Simulation summary

- AlNiCo in F-43m, in the CoCuAl lattice: r²SCAN density of states within about 0.2 eV of the Fermi level 1.419 states/eV per atom, mean Fermi velocity 2.134 10⁵ m/s, spin polarisation near the Fermi level -72.13 %, largest spin moment on one atom 1.878 μB
- Fe4Mn in R-3m, at 4.5 GPa: DFT-LDA density of states within about 0.2 eV of the Fermi level 1.714 states/eV per atom, largest spin moment on one atom 0.005 μB
- Ni3Pd3FeMn in Amm2: RPBE density of states within about 0.2 eV of the Fermi level 0.712 states/eV per atom, spin polarisation near the Fermi level -52.47 %, largest spin moment on one atom 3.749 μB
- L21 Fe2MnSi, uniaxial [111] strain of -1.2%: GGA-PBEsol density of states within about 0.2 eV of the Fermi level 0.991 states/eV per atom, mean Fermi velocity 1.329 10⁵ m/s, spin polarisation near the Fermi level 98.05 %, largest spin moment on one atom 2.379 μB, energy relative to the unstrained cell 2.225 meV/atom, uniaxial stress, positive in tension -5.721 GPa
- HfScAuGa in F-43m, on the lattice of LuScAuGa: LDA (VWN) density of states within about 0.2 eV of the Fermi level 1.294 states/eV per atom, mean Fermi velocity 2.007 10⁵ m/s
- CoFe2Mn in Cmmm, under biaxial strain of +1.5% in the (100) plane: rVV10 density of states within about 0.2 eV of the Fermi level 1.317 states/eV per atom, mean Fermi velocity 2.540 10⁵ m/s, spin polarisation near the Fermi level 2.97 %, largest spin moment on one atom 2.210 μB
- PtHgIn in P3m1: rSCAN density of states within about 0.2 eV of the Fermi level 0.363 states/eV per atom
- Au7Pd in Cmmm: WC density of states within about 0.2 eV of the Fermi level 0.309 states/eV per atom
- rock-salt HfC in Fm-3m, +2% uniaxial strain along [001]: TPSS density of states within about 0.2 eV of the Fermi level 0.142 states/eV per atom, energy relative to the unstrained cell 7.115 meV/atom, uniaxial stress, positive in tension 9.035 GPa
- LaB6 in Pm-3m, under biaxial strain of +1.5% in the (001) plane: MS2 density of states within about 0.2 eV of the Fermi level 0.131 states/eV per atom
- MnAuSi in F-43m: r²SCAN density of states within about 0.2 eV of the Fermi level 0.246 states/eV per atom, mean Fermi velocity 9.131 10⁵ m/s, spin polarisation near the Fermi level 47.08 %, largest spin moment on one atom 4.093 μB
- MgSiS3, two-dimensional structure: DFT-LDA density of states within about 0.2 eV of the Fermi level 0.301 states/eV per atom
- L12 TiZn3 in Pm-3m: WC density of states within about 0.2 eV of the Fermi level 0.779 states/eV per atom, mean Fermi velocity 3.574 10⁵ m/s
- SnRh2Ir in I4/mmm, uniaxial [001] strain of +2.4%: DFT-LDA density of states within about 0.2 eV of the Fermi level 1.210 states/eV per atom, mean Fermi velocity 2.190 10⁵ m/s
- Ga3Ag2 in P-3m1: r²SCAN (remark: doubtful) density of states within about 0.2 eV of the Fermi level 0.370 states/eV per atom
- Al2PSb in P4/mmm: revPBE density of states within about 0.2 eV of the Fermi level 0.473 states/eV per atom